With r²SCAN, we obtain for the (110) face of filled skutterudite UFe₄P₁₂ (half a layer of Fe₂P₂ termination above 2 P) a work function of 4.8 eV. With r2SCAN+rVV10 with HSE06 band edges, we obtain for Se_Sb in Ba₅Sb₄ (space group Cmce, No. 64) (position 8d, fractional coordinates 0.2, 0, 0, growth limit with the lowest E_form for this defect) a formation energy (E_F = E_g/2) of 0.33 eV. With CCSD(T) embedded in RPA+, we obtain for a neutral Br vacancy in RbBr (rock-salt, charge 0, unpaired electrons: 1) (remark: this method missed its lab check) a formation energy with the chemical potential set to half the energy of a free Br₂ molecule of 4.67 eV. With r2SCAN with HSE06 band edges, we obtain for Cl on O's site in Y3AlO6 (space group Cmc21) (site 4a at 0 0.45 0.71) a FWHM at room temperature of the luminescence from hole capture by a centre of charge 0 of 0.76 eV. Calculations on the (10-10) face of 2H-barium manganese trioxide (space group P6₃/mmc, No. 194) (Ba termination above O, from the bulk band edges) with HSE yield an ionization potential of 5.3 eV. With r2SCAN+rVV10, we obtain for the (011) face of LaYbSe₃ (space group Cmcm, No. 63) (Se termination above Se, Se and La₂Yb₂) a local magnetic moment of the topmost Yb atoms of 0.62 Bohr magnetons. Calculations on V_Sn× in ordered CdSn₀.₅Ge₀.₅P₂ (space group I-4, No. 82) (at the Sn-rich extreme) with r²SCAN (remark: ends as P on Sn's site beside a vacancy of P) yield a ΔM_tot of 0.0 Bohr magnetons. With r²SCAN, we obtain for the (111) surface of NiZnSb (space group F-43m) (ending in Zn over Ni) a work function of 4.1 eV.